Computed values

the product complex of the gas-phase abstraction ReF6 + SiH3 → ReF5 + SiH3F, triplet by ωB97X-D3(BJ) => Re-F distance (bond that the reaction breaks) 2.17 Å, Re-F Mayer bond order (bond that the reaction breaks) 0.26, Si-F distance (bond that the reaction forms) 1.68 Å, Si-F Mayer bond order (bond that the reaction forms) 0.79
the reactant complex of the gas-phase abstraction ReF6 + SiH3 → ReF5 + SiH3F, triplet by ωB97X-D3(BJ) => Re-F distance (bond that the reaction breaks) 1.85 Å, Re-F Mayer bond order (bond that the reaction breaks) 1.02, Si-F distance (bond that the reaction forms) 3.48 Å, Si-F Mayer bond order (bond that the reaction forms) 0.00